First-principles data

beta-trisilicon tetranitride, C_Si–H_i complex, charge -3, C1 symmetry, local vibrational mode: the 2nd highest of 3 found about its light atoms, a bend or wag of H across its bond to C | r2SCAN meta-GGA (remark: further local modes may be missing) | fractional contribution of the defect's hydrogen atom to the kinetic energy of the mode: 0.91 | normalized kinetic energy distribution (KED) weight in the mode for a neighboring N atom 1.51 Å away from the defect's C: 0.04 | normalized kinetic energy distribution (KED) weight in the mode for a neighboring N atom 1.53 Å away from the defect's C: 0.03 | angle of the mode eigenvector to the crystallographic c axis at the defect's hydrogen atom: 82 degrees
GaN (gallium(III) nitride), Mg_Ga–Sc_Ga complex, charge -1, Cs symmetry, local vibrational mode: the highest of 3, in a phonon gap | r2SCAN meta-GGA | fractional contribution of the defect's magnesium atom to the kinetic energy of the mode: 0.40 | kinetic energy distribution (KED) fraction for one scandium atom in the vicinity of the defect: 0.14 | fraction of the mode's kinetic energy on a nearby Ga atom (largest contribution among 3 such atoms): 0.09 | modal KE fraction (nearby Ga, 2nd highest value of 3): 0.09 | normalized kinetic energy distribution (KED) weight in the mode for a neighboring N atom 2.03 Å away from the defect's Mg: 0.03 | fractional contribution of a nearby gallium atom to the kinetic energy of the mode (3rd highest of 3 such contributions): 0.03